Computed values

We ran RPBE-D3//r²SCAN+rVV10 on SF4 adsorbed on silicon (100)-(2×1) terminated with one Cl per dimer atom (coverage 0.85 per nm², reacted: split into SF2 (unbound) and 2 × F (on Si), 2 S-F bonds opened) (remark: not checked against measurements; other products may be lower) and found that its ΔE_ads, reactive, from the gas phase (exothermic < 0) is -2.04 eV.